Relaxed structures from a DFT study of interstitial Cl in GaAlSb2 (P-4m2)

They can include metastable forms and reference structures, such as a clean host or a free molecule. Learned potentials proposed many of the starting structures, and made any amorphous part.

A periodic cell (Al12ClGa12Sb24, charge -1), relaxed in r2SCAN+rVV10 with forces of up to 0.15 eV/Å left:
49
Lattice="-4.3383 -8.6766 -6.1288 4.3383 -8.6766 6.1288 -8.6766 4.3383 6.1288" pbc="T T T"
Al -6.528 -6.476 -3.102
Sb -2.187 -12.916 -1.604
Sb -6.451 -8.672 -1.582
Sb -2.151 -4.397 -1.617
Sb -6.474 -4.319 -1.564
Sb -2.156 -8.641 -1.321
Ga -0.062 -12.944 -0.05
Ga -4.29 -4.32 -0.057
Ga -4.324 -12.995 -0.037
Ga -8.607 -8.681 -0.043
Ga -8.64 -4.325 -0.016
Ga -4.361 -8.652 0.078
Ga 0.036 -8.634 0.09
Sb -0.072 -15.089 1.455
Sb -4.357 -10.856 1.534
Sb 0.015 -10.832 1.523
Sb -8.587 -6.561 1.501
Sb -4.337 -6.449 1.533
Sb 0.041 -6.444 1.53
Sb -4.332 -2.162 1.485
Sb -0.062 -2.231 1.466
Sb -8.589 -2.079 1.495
Cl -10.849 -4.324 1.699
Al -2.163 -10.83 3.042
Al -2.146 -6.466 3.036
Al -10.845 -6.34 3.007
Al -10.853 -2.297 2.985
Al -2.179 -2.186 3.032
Al 2.164 -10.86 3.07
Al -6.524 -10.845 3.064
Al -6.48 -6.497 3.091
Al -6.466 -2.119 3.058
Sb -6.519 -13.025 4.549
Sb 2.124 -8.653 4.533
Sb -6.516 -8.673 4.611
Sb -2.171 -8.642 4.551
Sb -6.531 -4.301 4.598
Sb -2.189 -4.324 4.606
Sb -6.477 0.035 4.602
Ga -0.012 -8.666 6.091
Ga 4.275 -8.666 6.089
Ga -4.318 -8.627 6.097
Ga -4.363 -4.321 6.123
Ga -8.702 -0.017 6.061
Sb -4.362 -6.487 7.632
Sb -0.016 -6.496 7.608
Sb -4.335 -2.151 7.629
Al -2.181 -6.499 9.146
Al -6.487 -2.107 9.197

A periodic cell (Al12ClGa12Sb24, charge +1), relaxed in r2SCAN+rVV10 with forces of up to 0.23 eV/Å left:
49
Lattice="-4.3383 -8.6766 -6.1288 4.3383 -8.6766 6.1288 -8.6766 4.3383 6.1288" pbc="T T T"
Al -6.454 -6.506 -3.08
Al -2.178 -10.832 -3.002
Sb -2.175 -12.988 -1.475
Sb -6.514 -8.641 -1.506
Sb -2.135 -8.633 -1.529
Sb -6.527 -4.351 -1.527
Sb -2.168 -4.332 -1.503
Sb -10.858 -5.153 -1.097
Ga -8.663 -8.676 0.031
Ga -4.307 -8.628 -0.039
Ga -4.351 -4.295 -0.007
Ga -0.016 -8.708 0.055
Ga -0.044 -4.38 0.079
Ga -8.56 -4.55 0.169
Ga -0.13 -0.206 0.177
Sb 0.054 -15.243 1.486
Sb -4.297 -10.787 1.481
Sb -4.305 -6.46 1.492
Sb -8.691 -2.2 1.476
Sb -4.368 -2.134 1.538
Sb -0.021 -10.884 1.569
Sb 0.019 -6.548 1.577
Sb -8.599 -6.639 1.723
Sb -0.101 -2.311 1.721
Al -6.493 -10.205 2.799
Al 2.152 -10.853 3.103
Al -2.195 -10.825 3.11
Al -2.171 -6.49 3.075
Al 2.181 -6.476 3.13
Al -6.396 -6.184 3.084
Al -10.821 -2.146 3.063
Al -6.549 -2.02 3.06
Al -2.283 -2.185 3.186
Sb 2.195 -8.685 4.609
Sb -2.17 -8.649 4.612
Sb -6.501 -8.273 4.634
Cl -6.413 -11.3 4.744
Sb -2.216 -4.366 4.66
Sb -6.518 -4.106 4.689
Sb -6.533 0.136 4.69
Ga -8.666 -8.684 6.14
Ga -4.345 -8.689 6.102
Ga 0.017 -8.677 6.104
Ga -0.029 -4.311 6.131
Ga -4.344 -4.357 6.183
Sb -4.408 -6.548 7.641
Sb 0.078 -6.5 7.601
Sb -4.364 -2.166 7.669
Al -2.158 -6.561 8.97

A periodic cell (Al12ClGa12Sb24, atomic moments summing to 0.5 μB), relaxed in r2SCAN+rVV10 with forces of up to 0.13 eV/Å left:
49
Lattice="-4.3383 -8.6766 -6.1288 4.3383 -8.6766 6.1288 -8.6766 4.3383 6.1288" pbc="T T T"
Al -6.482 -6.477 -3.069
Al -2.175 -10.839 -3.028
Sb -2.177 -12.989 -1.485
Sb -6.521 -8.638 -1.519
Sb -2.138 -8.634 -1.546
Sb -6.527 -4.328 -1.511
Sb -2.149 -4.322 -1.514
Sb -10.865 -5.364 -0.873
Ga -4.309 -8.615 -0.05
Ga -4.363 -12.984 0.009
Ga -8.69 -8.656 0.01
Ga -0.018 -8.689 0.049
Ga -4.328 -4.29 -0.017
Ga -0.002 -4.36 0.053
Ga -8.589 -4.484 0.155
Ga -0.106 -0.135 0.178
Sb 0.026 -15.187 1.509
Sb -4.305 -10.769 1.468
Sb -4.302 -6.453 1.493
Sb -8.682 -2.18 1.487
Sb -4.351 -2.132 1.516
Sb -0.016 -10.861 1.566
Sb 0.015 -6.524 1.565
Sb -8.592 -6.609 1.699
Sb -0.109 -2.289 1.708
Al -6.496 -10.236 2.825
Al -6.527 -2.114 3.038
Al -2.198 -10.822 3.098
Al 2.161 -10.832 3.103
Al -2.169 -6.484 3.076
Al 2.187 -6.478 3.111
Al -6.402 -6.239 3.09
Al -10.822 -2.133 3.054
Al -2.278 -2.193 3.181
Sb 2.195 -8.665 4.622
Sb -2.18 -8.648 4.61
Sb -6.479 -8.295 4.626
Sb -6.522 0.012 4.606
Cl -6.429 -11.398 4.662
Sb -2.223 -4.362 4.667
Sb -6.516 -4.17 4.672
Ga -8.658 -8.66 6.126
Ga -4.343 -8.671 6.12
Ga 0.007 -8.646 6.11
Ga -4.357 -4.352 6.193
Sb 0.034 -6.48 7.632
Sb -4.356 -2.145 7.648
Sb -4.379 -6.526 7.668
Al -2.17 -6.539 9.083

A periodic cell (Al12ClGa12Sb24, charge +1), relaxed in r2SCAN+rVV10 with forces of up to 0.14 eV/Å left:
49
Lattice="-4.3383 -8.6766 -6.1288 4.3383 -8.6766 6.1288 -8.6766 4.3383 6.1288" pbc="T T T"
Cl -4.291 -8.121 -4.51
Al -6.6 -6.261 -2.932
Al -2.12 -6.27 -2.919
Sb -2.256 -12.964 -1.59
Sb -6.461 -8.57 -1.577
Sb -2.197 -8.595 -1.569
Sb -6.605 -4.167 -1.353
Sb -2.098 -4.175 -1.382
Ga -8.634 -8.637 -0.051
Ga -4.362 -12.977 0.02
Ga -4.333 -8.634 -0.003
Ga -4.336 -4.276 0.034
Ga -8.773 -4.292 0.129
Sb -0.039 -10.898 1.53
Sb -4.332 -10.805 1.514
Sb -8.685 -6.511 1.53
Sb -4.307 -6.463 1.501
Sb 0 -2.488 1.522
Sb 0.01 -6.663 1.555
Sb -8.74 -2.095 1.569
Sb -4.351 -2.136 1.559
Sb -0.008 -14.273 1.88
Al -6.522 -10.837 3.022
Al -6.48 -6.461 3.013
Al -10.865 -6.446 3.035
Al -2.203 -10.784 3.106
Al -2.167 -6.447 3.078
Al -6.535 -2.16 3.066
Al -2.164 -2.11 3.056
Sb -6.464 -13.029 4.542
Sb 2.12 -8.659 4.544
Sb -6.425 -8.647 4.515
Sb -2.157 -8.608 4.619
Sb -6.519 -4.336 4.593
Sb -2.17 -4.271 4.599
Sb -6.476 0.003 4.578
Ga -8.689 3.678 5.743
Ga -8.677 -8.557 5.827
Ga 0.01 -8.677 6.147
Ga -4.324 -8.645 6.138
Ga -8.705 -4.394 6.079
Ga -4.344 -4.319 6.109
Ga -8.588 -0.241 6.129
Sb -4.328 -6.475 7.633
Sb 0.049 -6.487 7.622
Sb -4.325 -2.133 7.596
Al -2.129 -6.52 9.141
Al -6.507 -6.488 9.152
Al -6.463 -2.134 9.159

A periodic cell (Al12ClGa12Sb24, charge +1), relaxed in r2SCAN+rVV10 with forces of up to 0.24 eV/Å left:
49
Lattice="-4.3383 -8.6766 -6.1288 4.3383 -8.6766 6.1288 -8.6766 4.3383 6.1288" pbc="T T T"
Al -6.52 -6.477 -3.083
Al -2.216 -6.301 -3.037
Sb -6.475 -8.737 -1.681
Sb -6.538 -4.334 -1.524
Sb -2.194 -4.172 -1.51
Sb -2.166 -13.013 -1.435
Sb -2.269 -7.973 -0.93
Ga -8.726 -4.421 -0.016
Ga -4.373 -4.313 -0.005
Ga -4.55 -8.736 0.105
Ga 0.112 -8.471 0.246
Sb -8.548 -6.76 1.243
Sb -0.007 -15.117 1.526
Sb -0.003 -10.767 1.545
Sb -4.351 -6.47 1.546
Sb -8.74 -2.255 1.534
Sb -4.359 -2.171 1.521
Sb -0.014 -2.144 1.46
Sb -4.349 -10.897 1.561
Sb 0.084 -6.311 1.698
Al -10.78 -7.035 2.655
Al -2.153 -2.258 3.006
Al -6.549 -2.207 3.032
Al -6.539 -10.869 3.061
Al -2.165 -10.836 3.086
Al -6.576 -6.526 3.053
Al -2.173 -6.513 3.104
Cl -9.867 -5.201 3.592
Sb -6.547 -0.046 4.537
Sb -6.538 -13.038 4.582
Sb -6.516 -8.691 4.58
Sb -2.192 -8.687 4.626
Sb 2.169 -8.628 4.642
Sb -2.215 -4.351 4.618
Sb -6.57 -4.336 4.609
Ga -4.298 -0.228 5.904
Ga -8.664 -12.949 6.135
Ga -4.375 -8.748 6.141
Ga -0.017 -8.672 6.142
Ga -8.639 -8.589 6.145
Ga -4.392 -4.397 6.122
Ga -0.056 -4.357 6.136
Ga -8.682 0.031 6.093
Sb -4.361 -6.559 7.627
Sb -4.342 -2.23 7.62
Sb -0.023 -6.512 7.66
Al -2.204 -6.526 9.177
Al -6.495 -6.39 9.189
Al -6.409 -2.117 9.291

A periodic cell (Al12ClGa12Sb24, atomic moments summing to 0.5 μB), relaxed in r2SCAN+rVV10 with forces of up to 0.17 eV/Å left:
49
Lattice="-4.3383 -8.6766 -6.1288 4.3383 -8.6766 6.1288 -8.6766 4.3383 6.1288" pbc="T T T"
Al -6.521 -6.387 -3.085
Al -2.278 -10.809 -2.969
Sb -2.16 -4.365 -1.586
Sb -6.598 -4.2 -1.644
Sb -2.164 -13.031 -1.526
Sb -2.2 -8.629 -1.496
Sb -6.447 -7.647 -0.736
Ga -4.428 -4.532 -0.215
Ga -4.289 -13.054 0.039
Ga -8.682 -4.305 0.013
Ga -4.234 -8.655 0.146
Ga -8.752 -8.549 0.172
Sb -4.465 -2.408 1.25
Sb 0.055 -2.262 1.407
Sb -0.017 -15.226 1.513
Sb -4.336 -10.874 1.534
Sb 0.004 -10.864 1.494
Sb 0.016 -6.527 1.5
Sb -8.654 -2.14 1.515
Sb -4.275 -6.448 1.622
Sb -8.781 -6.375 1.679
Al -2.234 -2.66 2.625
Al -2.157 -10.703 3.029
Al -10.84 -2.176 3.02
Al -6.446 -2.2 3.01
Al -6.498 -10.836 3.083
Al -6.511 -6.473 3.08
Al -2.091 -6.437 3.125
Cl -2.827 -0.721 3.416
Sb -6.42 -0.023 4.546
Sb -6.512 -13.008 4.607
Sb -6.493 -8.657 4.601
Sb 2.152 -8.684 4.58
Sb -2.162 -8.611 4.603
Sb -6.5 -4.314 4.606
Sb -2.124 -4.317 4.658
Ga -8.61 -0.087 6.021
Ga 0.001 -8.753 6.123
Ga -8.668 -8.71 6.122
Ga 4.313 -8.708 6.103
Ga -4.327 -8.644 6.131
Ga -8.676 -4.357 6.111
Ga -4.339 -4.306 6.126
Sb 0.003 -6.574 7.645
Sb -4.328 -6.476 7.649
Sb -4.314 -2.144 7.653
Al -6.511 -6.51 9.172
Al -2.157 -6.496 9.194
Al -6.499 -2.173 9.176

A periodic cell (Al12ClGa12Sb24, charge +1), relaxed in r2SCAN+rVV10:
49
Lattice="-4.3383 -8.6766 -6.1288 4.3383 -8.6766 6.1288 -8.6766 4.3383 6.1288" pbc="T T T"
Al -6.523 -6.301 -3.097
Al -2.261 -10.823 -2.976
Sb -2.131 -4.359 -1.574
Sb -6.604 -4.184 -1.596
Sb -2.159 -13.027 -1.522
Sb -2.144 -8.638 -1.507
Sb -6.4 -7.948 -0.946
Ga -4.398 -4.521 -0.225
Ga 0.002 -13.038 0.008
Ga -8.699 -4.27 0.039
Ga -4.162 -8.741 0.138
Ga -8.744 -8.524 0.21
Sb -4.482 -2.399 1.259
Sb 0.058 -2.245 1.419
Sb -0.006 -15.211 1.531
Sb 0.009 -10.865 1.516
Sb 0.009 -6.514 1.509
Sb -8.649 -2.112 1.537
Sb -4.341 -10.924 1.55
Sb -4.359 -6.488 1.551
Sb -8.754 -6.354 1.675
Al -2.227 -2.682 2.617
Al -2.155 -10.717 3.036
Al -10.834 -2.166 3.035
Al -6.45 -2.198 3.036
Al -6.497 -10.829 3.109
Al -6.524 -6.477 3.12
Al -2.147 -6.448 3.074
Cl -2.899 -0.654 3.269
Sb -6.518 -12.999 4.631
Sb -6.494 -8.658 4.625
Sb 2.154 -8.68 4.586
Sb -2.19 -8.605 4.589
Sb -6.491 -4.309 4.626
Sb -2.17 -4.318 4.648
Sb -6.392 -0.006 4.554
Ga -8.585 -0.076 6.038
Ga -0.016 -8.74 6.096
Ga 4.302 -8.691 6.119
Ga -4.33 -8.625 6.146
Ga -8.653 -4.357 6.145
Ga 0.031 -4.394 6.127
Ga -4.349 -4.29 6.161
Sb -0.006 -6.567 7.635
Sb -4.32 -6.465 7.666
Sb -4.308 -2.125 7.681
Al -6.502 -6.504 9.183
Al -2.15 -6.476 9.204
Al -6.506 -2.166 9.188

A periodic cell (Al12ClGa12Sb24, charge +1), relaxed in r2SCAN+rVV10 with forces of up to 0.12 eV/Å left:
49
Lattice="-4.3383 -8.6766 -6.1288 4.3383 -8.6766 6.1288 -8.6766 4.3383 6.1288" pbc="T T T"
Al -2.193 -6.511 -3.067
Al -6.511 -6.547 -3.032
Sb -6.594 -8.753 -1.574
Sb -2.089 -8.699 -1.584
Sb -6.557 -4.341 -1.554
Sb -2.112 -4.303 -1.585
Sb -2.181 -13.011 -1.524
Ga -4.334 -3.666 -0.373
Ga -4.345 -8.791 -0.271
Ga -8.68 -4.336 0.04
Ga -0.006 -4.349 0.027
Ga -0.097 -13.07 0.111
Sb -0.008 -10.856 1.539
Sb -4.37 -10.792 1.54
Sb -0.016 -6.55 1.5
Sb -8.634 -6.548 1.497
Sb 0.022 -2.178 1.514
Sb -4.324 -1.828 1.52
Sb -0.037 -15.25 1.568
Cl -4.302 -4.876 1.642
Sb -8.677 -2.186 1.562
Sb -4.352 -7.392 1.893
Al -10.804 -6.535 3.028
Al -2.161 -2.224 3.01
Al -6.543 -10.899 3.104
Al -2.182 -10.844 3.06
Al -6.491 -2.214 3.06
Al -6.613 -6.744 3.205
Al -2.083 -6.717 3.167
Sb -2.186 -4.4 4.54
Sb -6.495 -13.071 4.622
Sb 2.195 -8.654 4.577
Sb -6.466 -4.432 4.557
Sb -6.522 -0.064 4.618
Sb -2.111 -8.791 4.749
Sb -6.606 -8.838 4.773
Ga 0.081 -8.411 6.128
Ga -8.621 -4.38 6.112
Ga -4.319 -4.358 6.106
Ga -0.034 -4.275 6.085
Ga -8.672 4.322 6.121
Ga -4.348 -8.705 6.176
Ga -4.362 -0.047 6.15
Sb -4.308 -6.503 7.63
Sb -4.343 -2.205 7.648
Sb -0.001 -6.343 7.701
Al -6.473 -6.474 9.147
Al -2.18 -6.559 9.22
Al -6.517 -2.158 9.177

A periodic cell (Al12ClGa12Sb24, charge +1), relaxed in r2SCAN+rVV10 with forces of up to 0.10 eV/Å left:
49
Lattice="-4.3383 -8.6766 -6.1288 4.3383 -8.6766 6.1288 -8.6766 4.3383 6.1288" pbc="T T T"
Al -6.536 -6.541 -3.065
Al -2.179 -6.54 -3.056
Sb -2.177 -13.07 -1.605
Sb -2.26 -8.745 -1.595
Sb -2.23 -4.342 -1.563
Sb -6.542 -8.724 -1.542
Sb -6.514 -4.373 -1.538
Ga -0.038 -12.947 -0.055
Ga -4.378 -8.711 -0.014
Ga -8.688 -4.332 -0.038
Ga -4.367 -4.323 0.014
Sb -4.366 -10.868 1.484
Sb -0.04 -10.792 1.527
Sb -8.68 -6.499 1.475
Sb -4.326 -6.537 1.469
Sb -8.726 -2.211 1.533
Sb -4.361 -2.168 1.526
Sb 0.006 -1.825 1.5
Sb -0.011 -15.017 1.553
Cl 0.243 -4.871 1.589
Sb -0.03 -7.372 1.867
Al -6.54 -10.816 3.016
Al 2.153 -10.838 3.048
Al -10.848 -6.557 2.991
Al -6.497 -6.522 2.997
Al -6.549 -2.156 3.031
Al -2.172 -2.189 3.019
Al -2.228 -10.878 3.071
Al -2.29 -6.705 3.158
Sb -6.495 -12.973 4.544
Sb -2.132 -4.405 4.511
Sb -6.445 -4.347 4.513
Sb -6.465 0.065 4.49
Sb -6.532 -8.657 4.579
Sb -2.274 -8.805 4.726
Sb 2.225 -8.788 4.742
Ga -8.682 0.686 5.729
Ga -8.689 -4.457 5.844
Ga -8.594 -12.747 6.114
Ga -0.026 -8.682 6.147
Ga -4.293 -4.356 6.072
Ga 0.015 -4.339 6.061
Ga -4.372 0.002 6.12
Ga -4.437 -8.708 6.2
Sb -4.364 -6.493 7.629
Sb 0.018 -6.477 7.594
Sb -4.381 -2.198 7.602
Al -2.15 -6.445 9.102
Al -6.438 -2.38 9.286

A periodic cell (Al12ClGa12Sb24, atomic moments summing to 0.5 μB), relaxed in r2SCAN+rVV10 with forces of up to 0.14 eV/Å left:
49
Lattice="-4.3383 -8.6766 -6.1288 4.3383 -8.6766 6.1288 -8.6766 4.3383 6.1288" pbc="T T T"
Al -2.26 -10.842 -3.001
Al -6.534 -6.358 -3.032
Sb -2.18 -4.377 -1.576
Sb -6.572 -4.157 -1.602
Sb -2.175 -13.035 -1.518
Sb -2.224 -8.655 -1.513
Sb -6.535 -7.732 -0.712
Ga -4.416 -4.485 -0.145
Ga -0.002 -13.06 0.005
Ga -0.041 -8.722 0.006
Ga -8.69 -4.33 0.003
Ga -0.033 -0.068 0.017
Ga -4.296 -13.008 0.051
Ga -4.259 -8.64 0.148
Sb -4.455 -2.364 1.343
Sb 0.116 -2.374 1.339
Sb -0.037 -15.223 1.526
Sb -0.015 -10.881 1.516
Sb -0.005 -6.545 1.511
Sb -8.688 -2.166 1.506
Sb -4.335 -10.843 1.566
Sb -8.764 -6.448 1.616
Sb -4.273 -6.442 1.638
Al -2.172 -2.59 2.616
Cl -2.179 -0.417 2.912
Al -6.494 -2.256 3.008
Al -10.866 -2.183 3.025
Al 2.15 -10.853 3.062
Al -6.515 -10.846 3.091
Al -2.16 -10.661 3.065
Al -6.524 -6.496 3.072
Al 2.137 -6.539 3.09
Al -2.1 -6.344 3.152
Sb -6.434 -0.062 4.473
Sb -6.535 -13.015 4.618
Sb -6.51 -8.668 4.605
Sb 2.134 -8.707 4.627
Sb -2.155 -8.545 4.623
Sb -6.54 -4.347 4.624
Sb -2.15 -4.197 4.694
Ga -8.597 -0.168 5.961
Ga -4.337 -8.66 6.127
Ga -4.377 -4.325 6.149
Ga -0.014 -8.722 6.181
Ga -4.474 0.005 6.249
Sb -4.35 -6.502 7.656
Sb -0.005 -6.516 7.667
Sb -4.36 -2.188 7.697
Al -2.176 -6.487 9.188

A periodic cell (Al12ClGa12Sb24, atomic moments summing to 0.5 μB), relaxed in r2SCAN+rVV10 with forces of up to 0.13 eV/Å left:
49
Lattice="-4.3383 -8.6766 -6.1288 4.3383 -8.6766 6.1288 -8.6766 4.3383 6.1288" pbc="T T T"
Cl -8.132 -6.751 -3.051
Al -6.008 -6.552 -2.582
Sb -2.138 -13.023 -1.57
Sb -2.128 -8.691 -1.51
Sb -2.134 -4.351 -1.501
Sb -6.247 -8.808 -1.267
Sb -6.302 -4.274 -1.322
Ga -4.339 -12.882 -0.151
Ga -8.608 -8.682 -0.032
Ga -8.627 -4.365 -0.028
Ga -4.124 -8.759 0.229
Ga -4.168 -4.273 0.191
Sb 0.018 -15.205 1.512
Sb -0.044 -10.859 1.493
Sb -8.643 -6.52 1.499
Sb 0.007 -6.515 1.52
Sb -8.671 -2.192 1.504
Sb 0.048 -2.191 1.516
Sb -4.311 -10.967 1.613
Sb -4.273 -6.509 1.607
Sb -4.284 -2.053 1.59
Al -2.152 -10.994 3.07
Al -6.541 -10.876 3.055
Al 2.053 -10.867 3.09
Al -10.797 -6.503 3.053
Al -6.495 -6.524 3.07
Al -2.124 -6.52 3.124
Al -10.828 -2.179 3.071
Al -6.505 -2.158 3.054
Al -2.104 -2.051 3.063
Sb -2.233 -8.79 4.501
Sb -2.212 -4.259 4.509
Sb -6.485 -13.053 4.563
Sb -6.523 -8.71 4.582
Sb 2.187 -8.687 4.593
Sb -6.493 -4.335 4.573
Sb -6.465 0.02 4.562
Ga -0.046 -8.761 5.993
Ga -8.675 -8.69 6.127
Ga -4.357 -8.706 6.105
Ga -4.342 -4.352 6.11
Ga -8.637 -4.334 6.121
Ga -8.612 -0.015 6.115
Ga -8.642 4.301 6.122
Sb -0.92 -6.466 6.849
Sb -4.547 -6.534 7.614
Sb -4.348 -2.182 7.62
Al -2.369 -6.512 9.105
Al -6.5 -2.19 9.174

A periodic cell (Al12ClGa12Sb24, charge +1), relaxed in r2SCAN+rVV10 with forces of up to 0.13 eV/Å left:
49
Lattice="-4.3383 -8.6766 -6.1288 4.3383 -8.6766 6.1288 -8.6766 4.3383 6.1288" pbc="T T T"
Al -6.54 -6.238 -3.055
Al -2.239 -10.858 -3.022
Sb -2.168 -4.37 -1.58
Sb -6.577 -4.123 -1.559
Sb -2.168 -13.034 -1.523
Sb -2.201 -8.662 -1.534
Sb -6.517 -7.961 -0.932
Ga -4.392 -4.465 -0.154
Ga -0.014 -13.054 0.022
Ga -4.297 -13.018 0.029
Ga -0.037 -8.715 0.012
Ga -8.707 -4.293 0.013
Ga -0.042 -0.051 0.021
Ga -4.221 -8.669 0.146
Sb -4.439 -2.35 1.344
Sb 0.11 -2.355 1.347
Sb -0.033 -15.221 1.543
Sb -0.013 -10.873 1.519
Sb -0.013 -6.536 1.504
Sb -8.669 -2.144 1.527
Sb -4.349 -10.863 1.564
Sb -4.322 -6.453 1.597
Sb -8.719 -6.42 1.604
Al -2.167 -2.691 2.621
Al -10.856 -2.175 3.029
Al -6.47 -2.235 3.026
Cl -2.256 -0.466 2.996
Al -6.515 -10.83 3.107
Al 2.15 -10.845 3.063
Al -2.163 -10.666 3.054
Al -6.519 -6.494 3.113
Al 2.131 -6.53 3.084
Al -2.129 -6.391 3.12
Sb -6.423 -0.033 4.489
Sb -6.54 -12.999 4.631
Sb -6.514 -8.667 4.632
Sb 2.142 -8.697 4.618
Sb -2.171 -8.564 4.625
Sb -6.538 -4.329 4.631
Sb -2.172 -4.255 4.7
Ga -8.598 -0.155 5.967
Ga -4.339 -8.645 6.144
Ga -0.007 -8.711 6.157
Ga -4.39 -4.319 6.165
Ga -4.482 0.027 6.281
Sb -4.347 -6.489 7.67
Sb -0.009 -6.517 7.664
Sb -4.354 -2.176 7.708
Al -2.172 -6.464 9.196

A periodic cell (Al24ClGa24Sb48, charge -1), relaxed in r2SCAN+rVV10:
97
Lattice="8.6766 0 -12.2576 4.3383 13.0149 -6.1288 8.6766 4.3383 12.2576" pbc="T T T"
Sb 10.846 8.662 -13.766
Sb 10.882 13.011 -13.781
Sb 15.185 13.008 -13.544
Ga 13.049 8.681 -12.284
Ga 8.703 13.013 -12.273
Ga 8.682 8.679 -12.247
Ga 12.987 13.011 -12.145
Sb 8.598 2.252 -10.749
Sb 8.678 6.521 -10.729
Sb 13.022 6.534 -10.74
Sb 8.685 10.85 -10.74
Sb 13.01 10.807 -10.707
Sb 17.374 15.212 -10.712
Al 10.85 2.017 -9.235
Al 6.514 6.515 -9.182
Al 10.859 6.481 -9.2
Al 10.847 10.824 -9.189
Al 15.194 10.838 -9.189
Sb 10.851 4.28 -7.715
Sb 10.855 8.65 -7.672
Sb 6.515 13.009 -7.687
Sb 10.893 13.013 -7.693
Sb 15.207 13.013 -7.655
Sb 6.51 4.346 -7.639
Sb 6.515 8.68 -7.64
Sb 15.191 8.673 -7.647
Ga 8.714 4.328 -6.157
Ga 12.988 4.336 -6.156
Ga 4.353 4.325 -6.11
Ga 8.711 8.625 -6.139
Ga 13.013 8.679 -6.137
Ga 8.742 13.014 -6.133
Ga 13.033 13.017 -6.147
Ga 17.373 13.013 -6.133
Sb 4.353 2.157 -4.605
Sb 8.668 2.201 -4.578
Sb 4.346 6.489 -4.6
Sb 8.688 6.476 -4.614
Sb 13.005 6.506 -4.626
Sb 4.264 10.761 -4.623
Sb 8.763 10.759 -4.621
Sb 17.378 10.846 -4.604
Sb 13.039 10.855 -4.619
Sb 13.035 15.177 -4.608
Sb 17.346 15.182 -4.606
Cl 6.514 13.015 -4.394
Al 2.181 2.164 -3.069
Al 6.511 2.191 -3.053
Al 10.853 2.174 -3.06
Al 2.185 6.494 -3.051
Al 6.525 6.531 -3.07
Al 10.85 6.508 -3.065
Al 15.167 6.512 -3.084
Al 10.887 10.823 -3.061
Al 15.198 10.861 -3.082
Al 6.513 10.99 -3.107
Al 15.189 15.182 -3.062
Al 19.5 15.159 -3.055
Sb 6.509 8.729 -1.584
Sb 15.165 8.69 -1.554
Sb 2.171 4.33 -1.509
Sb 10.835 4.341 -1.518
Sb 6.515 4.367 -1.535
Sb 15.148 4.351 -1.546
Sb 10.853 8.666 -1.507
Sb 10.819 13.01 -1.528
Sb 15.186 13.014 -1.517
Ga 8.668 4.336 0.006
Ga 13 4.336 -0.004
Ga 17.304 4.341 -0.004
Ga 4.367 4.387 -0.009
Ga 8.646 8.664 -0.028
Ga 13.021 8.665 0.01
Ga 17.318 8.718 -0.023
Ga 12.995 13.005 -0.017
Ga 8.711 13.007 0.103
Sb 4.422 2.252 1.509
Sb 8.665 6.509 1.52
Sb 12.995 6.495 1.535
Sb 8.699 10.798 1.547
Sb 13.028 10.842 1.522
Sb 13.016 15.169 1.518
Al 6.543 2.187 3.073
Al 6.506 6.504 3.068
Al 10.827 6.502 3.067
Al 15.156 6.524 3.076
Al 10.862 10.809 3.069
Al 10.855 15.195 3.071
Al 15.19 15.181 3.051
Sb 6.521 4.344 4.625
Sb 10.852 4.335 4.612
Sb 10.862 8.659 4.626
Sb 10.842 12.996 4.574
Ga 8.687 4.34 6.147
Ga 8.682 8.674 6.133
Ga 12.989 12.969 6.11
Sb 8.681 6.513 7.662
